DFT results

We ran PBEsol on CsBaBi2Nb3O12 (R32) and found that its compression modulus is 38 GPa.
When KBa3Cu3P3 (R3m) is calculated with r²SCAN+rVV10, the enthalpy of formation is -0.7 eV per atom.
We ran r2SCAN on BeGeO3 (P63cm) and found that its crystal density is 4.97 g cm⁻³, its formation energy with respect to competing phases is 130 meV/atom and its cohesive energy per atom is 5.40 eV per atom.
We ran r2SCAN on the (10-10) surface of Ba6PdCu (P-31c) (another cut) and found that its surface energy σ is 0.4 J/m^2.
We ran HSE06 on Tl4P2O7 (P-3m1) and found that its theoretical bandgap is 3.6 eV.
When Hg4Zr11N10 (C2/m) is calculated with r2SCAN, the volume per atom is 14 Å³ per atom.
We ran r²SCAN+rVV10 on PrRhTe (F-43m) and found that its volume per atom is 25 Å³ per atom.
We ran PET-MAD, on structures that it relaxed and DFT didn't on the (001) Cd2In2Te5 surface (C2) (remark: on (001), S next to Cd, H to Te) and found that its dissociation barrier of adsorbed H2S (MLIP, on MLIP-relaxed structures) is 0.60 eV, its H2S dissociation TS energy from a machine-learning potential on structures it optimized is -0.17 eV and its E_ads(dissociated H2S, adjacent fragments, MLIP//MLIP) is -0.28 eV.